Computed values

Q: What does DFT-r2SCAN give for Ag6CuPt7 (Amm2)?
A: The enthalpy of mixing ΔH_mix from the I4/mmm end members Ag3Cu4 and Ag3Pt4 is -44.30 meV atom⁻¹.

Task: estimate the DFT-PBEsol result for Sc3Rh4Cu (R-3m).
Answer: E_form -0.78 eV atom⁻¹

Q: What does DFT-r2SCAN give for Zr6FeGa2 (P-62m)?
A: The a is 7.821 Å, the lattice parameter c is 3.358 Å, the ρ is 6.933 g/cm^3, the mean NN distance is 2.757 Å and the mean interatomic distance between gallium and its 11 nearest neighbouring atoms is 3.018 Å.

Task: estimate the optB86b-vdW result for a neutral missing Zr atom in ZrNi4Ga (F-43m) (24-atom supercell, elemental reference states) (remark: doubtful: it includes the strain energy of another functional's geometry).
Answer: formation enthalpy 3.00 eV

Task: estimate the r²SCAN+rVV10 result for a Mn substitutional in hexagonal diamond Si (sublattice concentration 1/72).
Answer: theoretical electronic gap between occupied and empty levels 0.000 eV

Task: estimate the DFT-r2SCAN result for the (110) surface of NbRhCuIn (F-43m) (11.1 Å film).
Answer: work function φ 4.43 eV

Q: What does DFT-r2SCAN give for Pd6InSb (P-6m2)?
A: The a is 5.678 Å and the lattice parameter c is 4.599 Å.

Task: estimate the DFT-HSE06 result for Ga2GeS (I-42d).
Answer: theoretical energy band gap 1.58 eV

Q: What does DFT-r2SCAN give for As-site Mn (site 3 of 4) in ZnAs2 (P21/c) (sublattice concentration 1/16)?
A: The net spin magnetization integrated over the cell is 4 μ_B and the maximum local spin moment is 4.054 μ_B.

Q: What does r²SCAN+D3(BJ)-ATM give for the (100) surface of K3InBr4 (I4/mmm) (16.3 Å film)?
A: The conduction band minimum below the vacuum level is 1.82 eV.

Task: estimate the DFT-HSE06 result for neutral H at an interstitial site in Tl2PbZrS4 (C2/c) (32 atoms/cell) (remark: doubtful).
Answer: net spin magnetization integrated over the cell 0.000 μ_B and maximum local spin moment 0.000 μ_B

Q: What does DFT-HSE06 give for a neutral Se vacancy (site 1 of 3) in Pb8S5Se3 (Pmm2) (32-atom cell, from the pure elements) (remark: doubtful: it includes the strain energy of another functional's geometry)?
A: The formation enthalpy is 2.40 eV.